DFT results

crystal, space group, method, net magnetic moment μ [Bohr magnetons per atom]
NaCaRh2In2, P21/m, r2SCAN meta-GGA, 0.0
BiGaTeO6, P312, HSE06 hybrid DFT, 0.0